formula  case  functional  remark  result
a-SiO2 (4.1 OH/nm²)  tetrakis(ethylmethylamido)hafnium adsorbed on a full inhibitor layer of butylphosphonic acid (bound by BuPO3H2 + OH* → PC4H10O3* + H2O; 3.4 per nm²), less one molecule per cell,, lateral cell area: 1.45 nm²  transition-state theory on rev-vdW-DF2//r²SCAN+rVV10  not checked against measurements; one patch of a glass that a learned potential made; the slab has a lower form; with estimated vibrations  Arrhenius activation energy of molecular desorption (250 °C) 1.28 eV; log10 of the rate constant of molecular desorption in s⁻¹ (150 °C) 9.6; log10 of the rate constant of molecular desorption in s⁻¹ (250 °C) 12.5
InGaZnO4 in a low-density amorphous state at 5.24 g/cm³  Zn atom (bonded to 4 O at 1.94 to 2.06 Å) (the higher in coupling of 2 such), melt-quench model no. 4, without defects  r2SCAN  such values missed their lab check; a learned potential made the glass  quadrupole coupling C_Q of ⁶⁷Zn 22.9 MHz; field-gradient asymmetry η 0.42
NO adsorbed on fluorinated monoclinic HfO2(-111), with 18.3 F per nm²  coverage 0.76 per nm², intact  ωB97M-V//r²SCAN+rVV10  not checked against measurements; the surface is metastable, as it has a lower form  adsorption energy (negative if bound) -0.39 eV